First-principles data

* CuCo3 (11-20) surface [R-3m], 3.7 Å film: HISS (remark: doubtful: the cells may be in different spin or electronic states, so their differences needn't come from the stated change) WF 4.03 eV
* Pd7V (100) surface [I4/mmm], 7.7 Å film: DFT-HSE06 (remark: doubtful: it includes the strain energy of another functional's geometry) surface formation energy 1.59 J/m²
* TiRbSe2, (001)-oriented film, about 8 Å thick (on the ordered crystal's own axes), with S for the outermost Se: SCAN+rVV10 net magnetization 0.25 μ_B/atom
* Zr2ZnAl, (010) film, about 8 Å thick (on the ordered crystal's own axes), with Ga for the outermost Al: DFT-HSE06 WF 3.24 eV